First-principles data

At the DFT (PBE) level, Al₃Li containing 4.8% beryllium in place of lithium shows an APB energy on the glide plane of 79 mJ/m², an APB energy on the cross-slip plane of 59 mJ/m², a solute-induced Δa/a₀ of -0.619 % and an energy change upon site exchange of 0.00 eV. At the PBE level, CuZn with 2% Be for Zn shows an APB energy on the glide plane of 124 mJ/m², an APB energy on the cross-slip plane of 60 mJ/m² and a solute-induced Δa/a₀ of -0.285 %.